Calculated properties

Crystal  Symmetry  Theory  Result
CaI2·6H2O  P321  r2SCAN+rVV10  formation enthalpy -1.21 eV atom⁻¹
CoPtZnGa  F-43m, No. 216  r2SCAN  Co 3d electron count per atom (filled states) 7.9; DOS-weighted average of E − E_F over occupied Co 3d states -1.99 eV; Pt 5d electron count per atom (filled states) 9.1; DOS-weighted average of E − E_F over occupied Pt 5d states -4.02 eV; Zn 3d electron count per atom (filled states) 10; DOS-weighted average of E − E_F over occupied Zn 3d states -7.59 eV